Computed values

perfect crystal of fcc Cu, pulled normal to (111) at 0 K with the lateral lattice held and no shear, in its smallest cell, which allows no slip / r²SCAN / mean lateral stress (at the highest normal stress, tension positive): 9.3 GPa